Calculated properties

Within DFT-PBE, the Fe-Mo compound FeMo (No. 123) (3/3 SL) is found to have a direction-averaged ρλ of 9.101 10⁻¹⁶ Ω m², an in-plane ρ0 × λ (⊥ c) of 9.070 10⁻¹⁶ Ω m² and a ρ0λ along c of 9.165 10⁻¹⁶ Ω m². Within SCAN, a free-standing 2D crystal of Ti2Te2P is found to have a WF of 5.0 eV. Within DFT-PBEsol, the niobium molybdenum arsenide NbMoAs2 (No. 11) is found to have a N(E) within ~0.4 eV of EF of 0.566 states/eV per atom. the tantalum tungsten nitride TaWN2 (No. 187) was studied in rSCAN (remark: doubtful: it includes the strain energy of another functional's geometry), where its E_f equals -0.8 eV/atom. A free-standing 2D crystal of BiSbTe3 was studied in r²SCAN+D4 (remark: doubtful), where its EA equals 4.1 eV. Within DFT-PBEsol, the Ru-Cu-Ni compound Ru4CuNi (No. 164) (2/2 SL) is found to have a N(E) within ~0.4 eV of EF of 1.170 states/eV per atom. Within DFT-PBEsol, CoIrAl2 (P4/mmm) is found to have a density ρ of 10.16 g/cm3, a mean nearest-neighbor separation of 2.530 Å, a lattice constant a of 4.125 Å, a lattice constant c of 2.932 Å and a mean separation ⟨d⟩ between iridium and its 8 closest neighbors of 2.530 Å. HgZnSiSe4 (I-4) was studied in PET-OMAD-S (machine-learned potential), where its bulk modulus equals 40 GPa.